| Crystal | Symmetry | System | Functional | ΔH_sol(Mo on Ti site) [eV] | Solution energy of Mo on the Ti site at saturation [eV] | Mo_Ti defect relaxation volume ΔV_rel [Å³] |
|---|---|---|---|---|---|---|
| delta′-Ti2N | I4_1/amd, tetragonal | isolated Mo solute atom | r²SCAN | 1.16 | 1.26 | -0.8 |